First-principles data

[PBE+D3(BJ)] LiH2N [Fddd, No. 70]: energy relative to the I-4 structure = 0.88 meV/atom